| compound | symmetry | functional | remark | result |
|---|---|---|---|---|
| monoclinic Cs5F4I | C2/m | PBEsol | - | volume per atom 33 Å3/atom |
| orthorhombic B2Ni | Pmmn | r2SCAN | without LO-TO splitting | top zone-centre optical mode 886 cm-1 |